Computed values

compound	space group	theory	remark	result
ScBiSr2O6	P21/c	r2SCAN with HSE06 band edges	-	p type limit above valence band 1.39 eV; n type limit below conduction band 1.00 eV
Bi6MgO16S2	C2	r2SCAN with HSE06 band edges	-	p type limit above valence band 1.32 eV
MgTe2O5	Pbcn	r2SCAN with HSE06 band edges	-	p type limit above valence band 0.19 eV; n type limit below conduction band 1.19 eV
tellurium trioxide	R-3c	r2SCAN with HSE06 band edges	only lower bounds	p type limit above valence band 1.11 eV; n type limit below conduction band -2.07 eV